| crystal | space group | case | functional | remark | result |
|---|---|---|---|---|---|
| a-InGaZnO (In:Ga:Zn = 2:3:1) | - | 102 O atoms, pristine, quenched model 1 | r²SCAN | not checked against measurements; a learned potential made the glass | average initial-state O 1s binding energy shift of the 5 atoms bonded to 3 In and 1 Zn, relative to the average over all O atoms -0.36 eV; average initial-state O 1s binding energy shift of the 19 atoms bonded to 1 In and 2 Ga, relative to the average over all O atoms 0.10 eV; average initial-state O 1s XPS chemical shift from the overall mean binding energy for the 6 atoms coordinated to 1 In, 2 Ga and 1 Zn 0.19 eV; average initial-state O 1s XPS chemical shift from the overall mean binding energy for the 13 atoms coordinated to 1 In, 1 Ga and 1 Zn -0.31 eV; average initial-state O 1s XPS chemical shift from the overall mean binding energy for the 3 atoms coordinated to 1 In, 1 Ga and 2 Zn 0.10 eV |
| reaction MoO(acac)2* → MoO(acac)* + acac* on Mo(321) | - | acac: acetylacetonate | RPBE//rev-vdW-DF2 | this method puts whole depositions too far uphill | energy change of the surface reaction, each species adsorbed on its own -1.66 eV |
| wurtzite-type ZnO | - | (0001) film, -2% biaxial strain, single-domain | r2SCAN+rVV10 | - | clamped-ion piezoelectric coefficient e33 -0.73 C/m2; internal-relaxation part of the piezoelectric stress coefficient e33 1.83 C/m2; clamped-ion elastic constant C33 349 GPa |
| Pca2₁ HfO2 with 6.25% La on cation sites, compensated by vacancies on 1.56% of O sites | - | stress-free, Hf30La2O63 SQS supercell, one configuration | LDA | not checked against measurements | lattice parameter a 5.211 angstrom; b lattice parameter 5.003 angstrom; unit-cell dimension along the c axis 5.043 angstrom |
| Hf_Mo with an adjacent Se vacancy in freestanding single-layer 2H-MoSe2 | - | - | dielectric-dependent range-separated hybrid r2SCAN | - | charge state with the lowest formation energy at midgap EF -1 e; maximum stable charge state 1 e; most negative thermodynamically stable charge -2 e |
| a shorted capacitor of wurtzite AlN (0001) between SrO-ended SrMoO3(001) electrodes | - | 8 cation planes thick, cubic perovskite SrMoO3 strained to fit the film, single domain | r2SCAN+rVV10 | not checked against measurements; an electrode reconstructed; an interface reacted; sensitive to spin | dielectric displacement at the film centre 114.8 μC/cm2 |
| H abstraction from adsorbed AlH3(N(CH3)3), giving AlH2(N(CH3)3)* + H*, on Al/Ni-terminated NiAl(110) | - | - | rev-vdW-DF2 | this method missed its lab check | forward activation barrier from the adsorbed reactant 0.10 eV; energy of the activated complex relative to the reactant in the gas phase -1.85 eV |
| single Cu adatom at an A-type step on Cu(111) with Al in every other edge site | - | - | r2SCAN+rVV10 | the added element's arrangement is assumed | dNN(Cu) at the step foot 2.39 angstrom; q_Bader at the step foot -0.24 e; magnitude of the Hirshfeld spin moment at the step's foot 0.00 μ_B |
| monoclinic HfO2 | P21/c | Mo on Hf's site, charge -1, spin 3/2, about C1 symmetry, nucleus: O with 3 Hf at 2.12 to 2.24 Å and 1 Mo at 2.23 Å, 2.23 Å from the atom with the most spin | PBEsol on HSE06 geometries | - | isotropic hyperfine interaction with the oxygen-17 nucleus -3.63 MHz; axial component of the ¹⁷O hyperfine tensor, (A∥ − A_iso)/2 1.33 MHz; nuclear quadrupole coupling constant of ¹⁷O -0.93 MHz; local spin population from Voronoi analysis 0.069 electrons |
| Ru(0001) (clean surface) | - | reaction RuO4 → RuO3* + O* at a full inhibitor layer of HCOOH (bound by HCOOH → CHO2* + ½ H2; 7.6 per nm²), less one molecule per cell,, 1.57 nm² supercell | r2SCAN+rVV10 | not checked against measurements; the inhibitors move aside, over an unknown barrier | reaction energy to the adsorbed products, relative to the separated reactants -2.34 eV |
| the aqueous cleavage of the Si-Si bond of Si(SiH3)(SnH3)(OH)-SiH3 (a cluster model of SiGeSn) by HF | - | 3 further explicit waters, etchant at 1 mol/L, associative path | LC-ωPBE-D3(BJ)/SMD//B3LYP-D4 | this method missed its lab check; a structure keeps a stray imaginary mode | effective activation Gibbs energy at 25 °C (maximum rise above the lowest preceding minimum, reactants included) 111.4 kJ/mol; log10 of the pseudo-first-order Eyring rate constant per bond in s⁻¹ at 25 °C and 1 mol/L etchant -6.7 |
| gadolinium-doped ZrO2, monoclinic P21/c polymorph, 12.5% cation-site substitution, 3.12% of O sites vacant as compensation | - | -2% biaxial strain relative to the polar phase's (001) plane, lowest-energy orientation for this phase, one Zr28Gd4O62 SQS cell | r²SCAN | not checked against measurements; 4f levels left out | calculated Eg (counting any defect levels) 4.10 eV |